{"formula": "RuSc6P2(10-10) surface", "sg": "P-62m", "case": "18.5 Å thick film", "xc": "MGGAC", "average DOS within approximately ±0.2 eV of the Fermi level [states/eV per atom]": 0.910}
{"formula": "Ga4P2AsSb", "sg": "Pm", "case": "Si-on-As substitution (Si_As), site fraction 1/4", "xc": "r²SCAN+D3(BJ)+SOC", "remark": "doubtful", "ΔE_sub [eV]": 1.20}
{"formula": "SrGaAlSe4", "sg": "P4/nbm", "case": "(101) surface, 9.6 Å film", "xc": "DFT (PBEsol)", "ionization potential (IP) [eV]": 5.70}
{"formula": "ScLa3O6(010) surface", "sg": "Amm2", "case": "18.7 Å thick film", "xc": "r²SCAN+D3(BJ)", "calculated bandgap energy [eV]": 3.47}
{"formula": "Zn2CdMg3Se6", "sg": "Cm", "case": "neutral Mg vacancy (V_Mg) (site 1 of 3), 36-atom cell, chemical potentials of the pure elements", "xc": "DFT (PBEsol)", "remark": "doubtful", "E_form [eV]": 4.86}
{"formula": "IrY2Si2(010) surface", "sg": "C2/m", "case": "6.3 Å thick film", "xc": "DFT (PBEsol)", "surface energy [J/m^2]": 1.90}
{"formula": "BaO6Cl2", "sg": "Fdd2", "xc": "HSE06 hybrid DFT", "atomic volume [Å^3/atom]": 17.3}
{"formula": "MgZn2-type EuMg2", "xc": "HSE06 hybrid DFT", "calculated bandgap energy [eV]": 0.00}
{"formula": "Mo2WNb(100) surface", "sg": "Immm", "case": "11.1 Å thick film", "xc": "optB88-vdW", "remark": "doubtful: it includes the strain energy of another functional's geometry", "surface energy [J/m^2]": 3.55}
{"formula": "Al2In2PAs3", "sg": "Cmm2", "xc": "DFT-LDA", "E_form [eV per atom]": -0.35}
{"formula": "Ni3IrB2", "case": "(100) thin film, ~11 Å thick ({111} of the parent cubic lattice), outermost Ir replaced by Rh", "xc": "DFT (PBEsol)", "vacuum work function [eV]": 4.99}
{"formula": "AuPdCs2O4(010) surface", "sg": "Amm2", "case": "10.4 Å thick film", "xc": "DFT (PBEsol)", "average DOS within approximately ±0.2 eV of the Fermi level [states/eV per atom]": 0.728}
{"formula": "V5Ba2O9", "sg": "P4/mmm", "case": "S-on-O substitution (S_O) (site 4 of 4), site fraction 1/18", "xc": "vdW-DF2", "remark": "doubtful: it includes the strain energy of another functional's geometry", "ΔE_sub [eV]": 4.58}
{"formula": "SnNiBa(110) surface", "sg": "P2_13", "case": "9.7 Å thick film", "xc": "r2SCAN meta-GGA", "surface energy [J/m^2]": 0.75}
{"formula": "Sn2GaMgBa", "sg": "I-4m2", "xc": "DFT (PBEsol)", "E_form [eV per atom]": -0.45}
{"formula": "Bi3Sc9CN2", "sg": "P-3m1", "xc": "HSE06 hybrid DFT", "calculated bandgap energy [eV]": 0.00}